Simulation summary

- alpha-GaN, interstitial nitrogen neighboring interstitial nitrogen (N_i–N_i), charge 0, C1 symmetry, local vibrational mode: the highest of 7 found about its light atoms, shared by the defect's N and N: DFT (r2SCAN) proportion of the vibrational mode's kinetic energy carried by the other atom of the defect's N pair 0.50, kinetic energy distribution (KED) fraction for one of the two N atoms in the defect 0.50, angle between the c axis and the displacement of the other of the two N atoms in the defect 36 deg